1. BeZn$_{7}$Se$_{7}$Te (space group P3m1, no. 156): PET-OMAD-S (machine-learned potential) elastic constant C44 24.76 GPa, Poisson's ratio (Hill average) 0.301, longitudinal speed of sound in a polycrystal 4.343 km/s, transverse speed of sound in a polycrystal 2.315 km/s, elastic Debye temperature 273.2 K
2. LaMg$_{2}$Ba (space group Fm-3m, no. 225), lattice fixed to that of CaMg$_{2}$La: DFT-r2SCAN density of states within about 0.2 eV of the Fermi level 0.981 states/eV per atom, mean Fermi velocity 3.703 10⁵ m/s